{"compound": "bilayer of a-Al₂O₃ on top of a-In₃GaZn₂O₈", "system": "O atom (bonded to 3 Al at 1.79 to 1.82 Å; 2.4 Å from the defect's centre; 5.0 Å into the amorphous Al2O3 from the interface) at an O vacancy (charge +2; 4.2 Å into the amorphous Al2O3 from the interface) in a stack", "method": "HSE06 ΔSCF", "remark": "atoms' shifts narrowly missed their lab check; one small model of the interface; includes a wider rearrangement of the stack; an unsure alignment", "core-level O 1s binding-energy shift (relative to the mean line inside the amorphous Al2O3 without the defect) [eV]": 1.06}
{"compound": "Al₂O₃/GaN(0001)", "system": "O atom (bonded to 3 Al at 1.79 to 1.85 Å; 2.6 Å from the defect's centre; 1.1 Å into the amorphous Al2O3 from the interface at the N face (000-1) of GaN) at an N vacancy (charge +1; 0.9 Å into the GaN from the interface at the N face (000-1) of GaN) in a stack", "method": "r²SCAN ΔSCF on HSE06 geometries", "remark": "atoms' shifts narrowly missed their lab check; one small model of the interface; the glass has partly ordered", "core-level O 1s binding-energy shift (relative to the mean line inside the amorphous Al2O3 without the defect) [eV]": 1.07}
{"compound": "amorphous 2:3:1 indium-gallium-zinc oxide", "system": "O atom (of a hydroxyl; neighbours Ga at 1.87 Å (which has 4 O), In at 2.19 Å (6 O); H at 0.989 Å; 0.99 Å from the defect) at interstitial H (charge -1; as a hydroxyl; nearest metals Ga at 2.5 Å, In at 2.7 Å, In at 2.8 Å, In at 3.0 Å and Ga at 3.0 Å)", "method": "r²SCAN ΔSCF", "remark": "a learned potential made the glass; it may ionize in a larger cell; metals trap two of the electrons, and in HSE06 such forms are almost never as stable as charge +1; without the cell's charged background, about 0.2 eV higher per unit of positive charge", "core-level O 1s binding-energy shift (relative to its element's mean in the defect-free film) [eV]": 0.65}
{"compound": "nitrided SiO2 on Si0.75Ge0.25(110) strained to Si", "system": "added O atom (bonded to 2 Si at 1.60 to 1.64 Å with an angle of 141°; 0.1 Å into the amorphous SiO2 from the interface) at an N dangling bond (backed by two Si) with O in place of the N (charge 0; 0.1 Å into the amorphous SiO2 from the interface) in a stack", "method": "r²SCAN ΔSCF on HSE06 geometries", "remark": "atoms' shifts narrowly missed their lab check; one small model of the interface", "core-level O 1s binding-energy shift (relative to the mean line inside the amorphous SiO2 without the defect) [eV]": -1.07}
{"compound": "pristine In₀.₅Ga₀.₅As(110)", "system": "O atom (bonded to C) of intact adsorbed CO, adsorption density 0.69 nm⁻²", "method": "PBEsol ΔSCF on r²SCAN+rVV10 geometries", "remark": "not checked against measurements; the alloy is an ordered stand-in; less sure, as electrons probably drifted into a level that the hole pulls down", "core-level O 1s binding-energy shift (relative to O bonded to C in gaseous CO) [eV]": -3.81}
{"compound": "amorphous 3:1:1 indium-gallium-zinc oxide", "system": "O atom (neighbours Zn at 2.00 Å (which has 4 O), In at 2.10 Å (6 O), In at 2.17 Å (3 O); 2.48 Å from the defect) at an O vacancy with one H 2.7 Å away (charge -1; as H on metal; the missing O was bonded to 4 In; the metals nearest to the vacant site are In at 1.9 Å, In at 2.3 Å, In at 2.6 Å, In at 2.7 Å and In at 2.8 Å)", "method": "LAK ΔSCF on r²SCAN geometries", "remark": "not checked against measurements; a learned potential made the glass; it may ionize in a larger cell; metals trap two of the electrons, and in HSE06 such forms are almost never as stable as charge +1; without the cell's charged background, about 0.2 eV higher per unit of positive charge", "core-level O 1s binding-energy shift (relative to its element's mean in the defect-free film) [eV]": -0.98}
{"compound": "monoclinic hafnium oxide", "system": "interstitial Cu atom paired with substitutional Mg on the Hf site, charge -3, atom: O with 1 Cu at 2.01 Å, 2 Hf at 2.07 to 2.09 Å, 1 Mg at 2.09 Å and 1 O at 2.54 Å, 2.0 Å from the defect", "method": "PBEsol ΔSCF on r²SCAN geometries", "remark": "such values missed their lab check", "core-level O 1s binding-energy shift (relative to the same site in the perfect crystal) [eV]": -1.15, "core-level O 1s binding-energy shift (relative to the mean over O's sites in the perfect crystal) [eV]": -1.39}
{"compound": "bilayer of a-Al₂O₃ on top of a-SiO₂", "system": "O atom (bonded to 1 Si at 1.68 Å and 2 Al at 1.89 to 1.91 Å; 2.6 Å from the defect's centre; 0.2 Å into the amorphous SiO2 from the interface) at an O vacancy with added H (charge +1; 1.1 Å into the amorphous Al2O3 from the interface) in a stack", "method": "r²SCAN ΔSCF on HSE06 geometries", "remark": "atoms' shifts narrowly missed their lab check; one small model of the interface; includes this model's interface dipole", "core-level O 1s binding-energy shift (relative to the mean line inside the amorphous Al2O3 without the defect) [eV]": 1.32}
{"compound": "bilayer of a-HfO₂ on top of a-In₂O₃", "system": "O atom (bonded to 1 H at 1.00 Å, 1 Hf at 2.22 Å and 2 In at 2.31 to 2.35 Å; bonded to the added H; 0.7 Å into the amorphous In2O3 from the interface) at interstitial H (charge +1; 1.0 Å into the amorphous In2O3 from the interface) in a stack", "method": "PBEsol ΔSCF on HSE06 geometries", "remark": "atoms' shifts narrowly missed their lab check; one small model of the interface", "core-level O 1s binding-energy shift (relative to the mean line inside the amorphous In2O3 without the defect) [eV]": 1.29, "initial-state part of the O 1s shift (relative to the mean line inside the amorphous In2O3 without the defect) [eV]": 0.57, "final-state (screening) part of the O 1s shift (relative to the mean line inside the amorphous In2O3 without the defect) [eV]": 0.72}
{"compound": "amorphous 10:1:1 indium-gallium-zinc oxide", "system": "O atom (neighbours In at 2.13 Å (which has 6 O), In at 2.16 Å (6 O), In at 2.28 Å (6 O), In at 2.30 Å (6 O)), pristine, quenched model 6", "method": "LAK ΔSCF on r²SCAN geometries", "remark": "not checked against measurements; a learned potential made the glass", "core-level O 1s binding-energy shift (relative to its element's mean in the defect-free film) [eV]": -0.32}
{"compound": "interface model of orthorhombic Hf₀.₅Zr₀.₅O₂(100) on a-SiO₂", "system": "O atom (bonded to 1 Si at 1.58 Å and 1 Hf at 2.06 Å with an angle of 99°; 6.6 Å from the defect's centre; 0.6 Å into the amorphous SiO2 from the interface) at an O vacancy with added H (charge +1; 0.4 Å into the orthorhombic Hf0.5Zr0.5O2 from the interface) in a stack", "method": "r²SCAN ΔSCF on HSE06 geometries", "remark": "atoms' shifts narrowly missed their lab check; one small model of the interface; the alloy is an ordered stand-in; includes a wider rearrangement of the stack; includes this model's interface dipole", "core-level O 1s binding-energy shift (relative to the mean line inside the orthorhombic Hf0.5Zr0.5O2 without the defect) [eV]": -0.02}
{"compound": "amorphous In-Zn-O with In:Zn = 2:1", "system": "O atom (neighbours Zn at 1.86 Å (which has 4 O), In at 2.09 Å (5 O), In at 2.09 Å (6 O)), pristine, quenched model 6", "method": "HSE06 ΔSCF on r²SCAN geometries", "remark": "not checked against measurements; a learned potential made the glass", "core-level O 1s binding-energy shift (relative to its element's mean in the defect-free film) [eV]": -0.05}
{"compound": "amorphous 1:4:1 indium-gallium-zinc oxide", "system": "O atom (neighbours Ga at 1.87 Å (which has 4 O), Ga at 1.89 Å (5 O), Ga at 2.14 Å (6 O)), pristine, quenched model 6", "method": "r²SCAN ΔSCF", "remark": "not checked against measurements; a learned potential made the glass", "core-level O 1s binding-energy shift (relative to its element's mean in the defect-free film) [eV]": -0.46}
{"compound": "amorphous Ga-Zn oxide (Ga:Zn = 1:5)", "system": "O atom (neighbours Ga at 1.97 Å (which has 4 O), Zn at 1.98 Å (3 O), Zn at 1.99 Å (4 O), Zn at 2.09 Å (3 O); 2.62 Å from the defect) at an O vacancy holding one H (charge +1; as H on metal; the missing O was bonded to 1 Ga and 3 Zn; nearest metals Ga at 1.8 Å, Zn at 2.0 Å, Zn at 2.5 Å, Zn at 2.7 Å and Ga at 3.2 Å)", "method": "LAK ΔSCF on r²SCAN geometries", "remark": "not checked against measurements; a learned potential made the glass; without the cell's charged background, about 0.2 eV higher per unit of positive charge", "core-level O 1s binding-energy shift (relative to its element's mean in the defect-free film) [eV]": 0.86}
{"compound": "GeO₂/Ge(001)", "system": "O atom (bonded to 2 Ge at 1.75 to 1.78 Å with an angle of 135°; 3.6 Å from the defect's centre; 0.8 Å into the amorphous GeO2 from the interface) at a Ge dangling bond (backed by three Ge) (charge -1; 1.3 Å into the Ge from the interface) in a stack", "method": "HSE06 ΔSCF", "remark": "atoms' shifts narrowly missed their lab check; one small model of the interface", "core-level O 1s binding-energy shift (relative to the mean line inside the amorphous GeO2 without the defect) [eV]": -1.60}
{"compound": "α-cristobalite SiO2(101) with 4.9 single silanols per nm²", "system": "O atom (in C5CrO5; bonded to C; accepting an H bond from O; one of 4 alike) of the adsorbed product of the step Cr(CO)6 → Cr(CO)5* + CO, coverage 0.61 per nm²", "method": "HSE06 ΔSCF on r²SCAN+rVV10 geometries", "remark": "not checked against measurements; the product may have lower forms", "core-level O 1s binding-energy shift (relative to O bonded to C in gaseous Cr(CO)6) [eV]": -1.09}
{"compound": "amorphous Ga-Zn-O with Ga:Zn = 2:1", "system": "O atom (neighbours Ga at 1.89 Å (which has 3 O), Ga at 1.89 Å (4 O), Zn at 1.95 Å (4 O); 3.06 Å from the defect) at an O vacancy (charge 0; the missing O was bonded to 3 Ga; nearest metals Ga at 1.3 Å, Ga at 1.8 Å, Ga at 2.9 Å, Zn at 3.4 Å and Ga at 3.5 Å)", "method": "LAK ΔSCF on r²SCAN geometries", "remark": "not checked against measurements; a learned potential made the glass; includes a lasting rearrangement of the glass", "core-level O 1s binding-energy shift (relative to its element's mean in the defect-free film) [eV]": -0.48}
{"compound": "cubic scandium oxide", "system": "O vacancy defect paired with substitutional Zr on the Sc site, charge +1, on the Sc site with 6 O at 2.08 to 2.16 Å, atom: O with 1 Zr at 2.09 Å and 3 Sc at 2.12 to 2.18 Å, 2.1 Å from the defect", "method": "r²SCAN ΔSCF", "remark": "such values missed their lab check", "core-level O 1s binding-energy shift (relative to the perfect crystal) [eV]": 0.50, "initial-state part of the O 1s shift (relative to the perfect crystal) [eV]": 0.60, "final-state (screening) part of the O 1s shift (relative to the perfect crystal) [eV]": -0.10}
{"compound": "a-Al₂O₃/β-Ga₂O₃(2̄01)", "system": "O atom (bonded to 2 Al at 1.76 to 1.86 Å and 1 Ga at 2.12 Å; 2.5 Å from the defect's centre; 1.2 Å into the amorphous Al2O3 from the interface) at interstitial H (charge -1; 1.1 Å into the amorphous Al2O3 from the interface) in a stack", "method": "PBEsol ΔSCF on HSE06 geometries", "remark": "atoms' shifts narrowly missed their lab check; one small model of the interface; the glass has partly ordered", "core-level O 1s binding-energy shift (relative to the same atom without the defect) [eV]": -0.89, "initial-state part of the O 1s shift (relative to the same atom without the defect) [eV]": -1.04, "final-state (screening) part of the O 1s shift (relative to the same atom without the defect) [eV]": 0.15}
{"compound": "a-InGaZnO₄", "system": "O atom (of those within 4 Å) whose 1s level changes most at interstitial H (charge -1)", "method": "LAK ΔSCF on r²SCAN geometries", "remark": "not checked against measurements; a learned potential made the glass; without the cell's charged background, about 0.2 eV higher per unit of positive charge; some sites aren't minima in HSE06; some sites include a lasting rearrangement of the glass; most sites probably have a lower form", "core-level O 1s binding-energy shift (relative to its element's mean in the defect-free film, mean over the 4 sites where it's bonded to 1 In and 2 Ga) [eV]": 0.31, "core-level O 1s binding-energy shift (relative to its element's mean in the defect-free film, mean over the 5 sites where it's bonded to 1 In, 1 Ga and 1 Zn) [eV]": -0.35}
{"compound": "amorphous Al₂O₃ sandwiched between W(110) electrodes with 6.2 additional O atoms/nm²", "system": "O atom (bonded to 3 Al at 1.70 to 1.86 Å; 2.7 Å from the defect's centre; 3.3 Å into the amorphous Al2O3 from the electrode's outer plane) at interstitial O (1.4 Å outside the electrode's outer plane) in a stack", "method": "LAK ΔSCF on r²SCAN geometries", "remark": "atoms' shifts narrowly missed their lab check; one small model of the interface; the stack has a lower, rebuilt form; the shift's zero is unsure by a few tenths of an eV", "core-level O 1s binding-energy shift (relative to the mean line 3 to 5.5 Å from the metal in the amorphous Al2O3 without the defect) [eV]": -0.34}
{"compound": "MgO", "space_group": "Fm-3m", "system": "F on O's site next to Na on Mg's site, charge 0, atom: O with 5 Mg at 2.00 to 2.09 Å and 1 Na at 2.19 Å, 2.2 Å from the defect", "method": "HSE06 ΔSCF on r²SCAN geometries", "remark": "such values missed their lab check", "core-level O 1s binding-energy shift (relative to the perfect crystal) [eV]": -0.47}
{"compound": "hexagonal boron nitride", "system": "substitutional O on the N site paired with substitutional Al on the B site, at the measured lattice, charge +1, atom: O with 2 B at 1.45 Å and 1 Al at 1.79 Å, part of the defect", "method": "HSE06 ΔSCF on r²SCAN geometries", "remark": "such values missed their lab check", "core-level O 1s binding-energy shift (relative to O on N's site at charge +1) [eV]": -1.08}
{"compound": "c-indium oxide", "system": "substitutional W on the In site paired with substitutional Ga on the In site, charge +3, on the In site with 6 O at 2.13 to 2.23 Å, atom: O with 1 Ga at 2.05 Å, 1 W at 2.10 Å, 2 In at 2.30 to 2.35 Å and 1 O at 2.56 Å, 2.1 Å from the defect", "method": "r²SCAN ΔSCF", "remark": "such values missed their lab check", "core-level O 1s binding-energy shift (relative to the perfect crystal) [eV]": 1.41, "initial-state part of the O 1s shift (relative to the perfect crystal) [eV]": 1.49, "final-state (screening) part of the O 1s shift (relative to the perfect crystal) [eV]": -0.08}
{"compound": "amorphous Ga-Zn-O with Ga:Zn = 5:1", "system": "O atom (of a hydroxyl; neighbours Ga at 1.87 Å (which has 4 O), Zn at 2.01 Å (4 O), Zn at 2.19 Å (5 O); H at 1.027 Å; 1.03 Å from the defect) at interstitial H (charge -1; as a hydroxyl; nearest metals Ga at 2.4 Å, Zn at 2.5 Å, Zn at 2.5 Å, Ga at 2.6 Å and Ga at 2.7 Å)", "method": "r²SCAN ΔSCF", "remark": "a learned potential made the glass; metals trap two of the electrons; includes a lasting rearrangement of the glass; without the cell's charged background, about 0.2 eV higher per unit of positive charge", "core-level O 1s binding-energy shift (relative to its element's mean in the defect-free film) [eV]": 1.02}
{"compound": "amorphous In-Zn oxide (In:Zn = 1:1)", "system": "O atom (of those within 4 Å) whose 1s level changes most at interstitial H (charge -1)", "method": "LAK ΔSCF on r²SCAN geometries", "remark": "not checked against measurements; a learned potential made the glass; without the cell's charged background, about 0.2 eV higher per unit of positive charge; some sites may ionize in a larger cell; some sites aren't minima in HSE06; some sites include a lasting rearrangement of the glass; most sites probably have a lower form", "core-level O 1s binding-energy shift (relative to its element's mean in the defect-free film, mean over the 7 sites where it's bonded to 1 In and 3 Zn) [eV]": -0.07}
{"compound": "pristine GaAs(110)", "system": "O atom (bonded to H and O, and to Ga of the surface) of intact adsorbed H2O2, adsorption density 0.74 nm⁻²", "method": "HSE06 ΔSCF on r²SCAN+rVV10 geometries", "remark": "not checked against measurements; at best metastable, as a reacted form is lower; less sure, as electrons probably drifted into a level that the hole pulls down", "core-level O 1s binding-energy shift (relative to O bonded to H and O in gaseous H2O2) [eV]": -1.83}
{"compound": "hexagonal La2O3", "space_group": "P-3m1", "system": "N on O's site next to Si on La's site, charge 0, on the O site with 4 La at 2.37 to 2.45 Å, atom: O with 1 Si at 1.68 Å and 3 La at 2.64 to 2.73 Å, 1.7 Å from the defect", "method": "PBEsol ΔSCF on r²SCAN geometries", "remark": "such values missed their lab check", "core-level O 1s binding-energy shift (relative to the same site in the perfect crystal) [eV]": 0.70, "core-level O 1s binding-energy shift (relative to the mean over O's sites in the perfect crystal) [eV]": 0.83}
{"compound": "W(001)/Hf₀.₅Zr₀.₅O₂/W(001) heterostructure with Hf₀.₅Zr₀.₅O₂ in the orthorhombic phase", "system": "O atom (bonded to 2 Zr at 2.02 to 2.15 Å and 1 Hf at 2.29 Å; 2.1 Å from the defect's centre; 4.0 Å into the orthorhombic Hf0.5Zr0.5O2 from the electrode's outer plane that the polarization points towards) at an O vacancy (2.0 Å into the orthorhombic Hf0.5Zr0.5O2 from the electrode's outer plane that the polarization points towards) in a stack", "method": "PBEsol ΔSCF on r²SCAN geometries", "remark": "atoms' shifts narrowly missed their lab check; one small model of the interface", "core-level O 1s binding-energy shift (relative to the same atom without the defect) [eV]": -0.09, "initial-state part of the O 1s shift (relative to the same atom without the defect) [eV]": 0.14, "final-state (screening) part of the O 1s shift (relative to the same atom without the defect) [eV]": -0.23}
{"compound": "amorphous 1:1:2 indium-gallium-zinc oxide", "system": "O atom (neighbours Zn at 1.91 Å (which has 3 O), Ga at 1.92 Å (4 O), In at 2.22 Å (6 O), Zn at 2.30 Å (3 O); 2.72 Å from the defect) at an O vacancy holding one H (charge -1; as H on metal; the missing O was bonded to 1 In and 3 Zn; nearest metals Zn at 1.7 Å, In at 1.8 Å, Zn at 2.2 Å, Zn at 2.5 Å and Zn at 3.5 Å)", "method": "r²SCAN ΔSCF", "remark": "not checked against measurements; a learned potential made the glass; it may ionize in a larger cell; metals trap two of the electrons, and in HSE06 such forms are almost never as stable as charge +1; without the cell's charged background, about 0.2 eV higher per unit of positive charge", "core-level O 1s binding-energy shift (relative to its element's mean in the defect-free film) [eV]": 0.29}
{"compound": "amorphous Ga-Zn-O with Ga:Zn = 1:2", "system": "O atom (neighbours Zn at 1.81 Å (which has 3 O), Ga at 1.86 Å (4 O), Zn at 1.99 Å (4 O); 2.44 Å from the defect) at an O vacancy (charge +2; the missing O was bonded to 1 Ga and 3 Zn; nearest metals Ga at 2.1 Å, Zn at 2.4 Å, Zn at 2.4 Å, Zn at 2.6 Å and Zn at 3.3 Å)", "method": "HSE06 ΔSCF on r²SCAN geometries", "remark": "not checked against measurements; a learned potential made the glass; includes a lasting rearrangement of the glass; without the cell's charged background, about 0.2 eV higher per unit of positive charge", "core-level O 1s binding-energy shift (relative to its element's mean in the defect-free film) [eV]": -0.43}
{"compound": "clean CoSi₂(111) surface with Si–Co–Si trilayer termination", "system": "O atom (bonded to C and Ti) of intact adsorbed Ti(OMe)4, adsorption density 0.91 nm⁻²", "method": "r²SCAN ΔSCF on r²SCAN+rVV10 geometries", "remark": "not checked against measurements; the hole is probably overscreened in this small cell", "core-level O 1s binding-energy shift (relative to O bonded to C and Ti in gaseous Ti(OMe)4, after adding the adsorbate-free surface's work function) [eV]": -0.01, "final-state (screening) part of the O 1s shift (relative to O bonded to C and Ti in gaseous Ti(OMe)4, after adding the adsorbate-free surface's work function) [eV]": -2.21}